Calculated properties

formula & system & functional & remark & ground-state intrinsic atomic orbital charge q$_{IAO}$ of S [e] \\
\hline
SiO$_{2}$/Si(001) stack & added S atom (bonded to 2 Si at 2.15 to 2.18 Å with an angle of 89°; 0.7 Å into the amorphous SiO2 from the interface) at a Si dangling bond (backed by three Si, a model of the Pb1 centre) with added S (charge +1; at the interface) in a stack & HSE06 hybrid DFT & one small model of the interface & -0.37 \\